Computed values

Compound  System  Theory  Surface energy γ [J m-2]
(110) NbO-type NW surface  12.5 Å thin film  PBEsol  3.71